NbMo₂Se₆ (Cm)
functional: HSE06+D3(BJ)
remark: doubtful: it includes the strain energy of another functional's geometry
heat of formation: -0.80 eV atom⁻¹

Pd5Te2 (C2/m)
functional: SG4
remark: doubtful: it includes the strain energy of another functional's geometry
heat of formation: -0.33 eV atom⁻¹

Hf2S3Se (P-3m1), sheet, 1 layer
functional: rev-vdW-DF2
heat of formation: -1.57 eV atom⁻¹

IrPtNi3Al5 (P4mm)
functional: HSE
remark: doubtful: it includes the strain energy of another functional's geometry
heat of formation: -0.88 eV atom⁻¹

Nb₆Si₃S₃Te₂Se (P31m)
functional: HSE06+D3(BJ)
remark: doubtful: it includes the strain energy of another functional's geometry
heat of formation: -0.64 eV atom⁻¹

La2Y2BiSb (Imma)
functional: HSE
heat of formation: -0.98 eV atom⁻¹

SrLaCuS₃ (Cmcm)
functional: GGA-PBEsol
heat of formation: -1.74 eV atom⁻¹

TiSiO₄ (P6₃mc)
functional: GGA-PBEsol
heat of formation: -2.96 eV atom⁻¹

Y3Sc2AlN6 (C2/m)
functional: LDA
remark: doubtful: it includes the strain energy of another functional's geometry
heat of formation: -2.00 eV atom⁻¹

Hf₃Ni₂Ge₃ (Cmcm)
functional: r²SCAN
heat of formation: -0.74 eV atom⁻¹

Ir2Co3 (I4/mmm)
functional: PET-OMat-S (machine-learned potential)
heat of formation: 0.06 eV atom⁻¹

K4Ca4As3P (I4mm)
functional: HSE
heat of formation: -0.92 eV atom⁻¹

LaLuO₂Bi₂S₄ (Imma)
functional: rev-vdW-DF2
heat of formation: -1.88 eV atom⁻¹

CrOCl (Pmmn)
functional: r²SCAN
remark: doubtful: it includes the strain energy of another functional's geometry
heat of formation: -1.99 eV atom⁻¹
experiment: formation enthalpy = -566.47 kJ/mol (298 K)

TiTaNb₃C₄ (Cm)
functional: GGA-PBEsol
heat of formation: -0.73 eV atom⁻¹

La₂Ni₂Au (Cmmm)
functional: r²SCAN
heat of formation: -0.52 eV atom⁻¹

RuCuAl₃ (I4mm)
functional: r²SCAN
heat of formation: -0.48 eV atom⁻¹

MnFe₂CoPt₂ (P4mm)
functional: r²SCAN
remark: doubtful: it includes the strain energy of another functional's geometry
heat of formation: -0.07 eV atom⁻¹

Ta₂IrCo₂ (P4/mbm)
functional: SCAN+rVV10
remark: doubtful: it includes the strain energy of another functional's geometry
heat of formation: -0.35 eV atom⁻¹

NaLiCuF6 (P312)
functional: HSE
remark: doubtful: it includes the strain energy of another functional's geometry
heat of formation: -1.88 eV atom⁻¹

Mg₂Cd₃S₂Se₃ (Cm)
functional: GGA-PBEsol
heat of formation: -0.88 eV atom⁻¹

TlAu3O6 (C2/m), sheet, 1 layer
functional: SevenNet-0+D3(BJ) (machine-learned potential)
heat of formation: -0.13 eV atom⁻¹

Ga4Al2PSb3As2 (P1)
functional: PET-OMat-S (machine-learned potential)
heat of formation: -0.23 eV atom⁻¹

CaLa3Te4 (P63/mmc)
functional: GGA-PBEsol
heat of formation: -1.57 eV atom⁻¹

LaSc₃N₂O₃ (Cm)
functional: HSE
heat of formation: -2.67 eV atom⁻¹

Y₆Al₂O (Fm-3m)
functional: TM
remark: doubtful: it includes the strain energy of another functional's geometry
heat of formation: -0.85 eV atom⁻¹

K2LaO6At (Fm-3m)
functional: GGA-PBEsol
heat of formation: -1.73 eV atom⁻¹

Ta2Te3 (C2/m), sheet, 1 layer
functional: r2SCAN+D3(BJ)-ATM
remark: doubtful: it includes the strain energy of another functional's geometry
heat of formation: -0.34 eV atom⁻¹

Mg₄BiSbP₂O₁₂ (Amm2)
functional: rSCAN
remark: doubtful: it includes the strain energy of another functional's geometry
heat of formation: -2.58 eV atom⁻¹

Hf₂Ti₂N₃ (C2/m)
functional: r²SCAN
heat of formation: -1.75 eV atom⁻¹

Zr4Au4AlGa3 (P-43m)
functional: MACE-MPA-0 (machine-learned potential)
heat of formation: -0.47 eV atom⁻¹

Ta₂Te₂Se (C2/m), 2D sheet, 1 layer
functional: LDA
remark: doubtful: it includes the strain energy of another functional's geometry
heat of formation: -0.36 eV atom⁻¹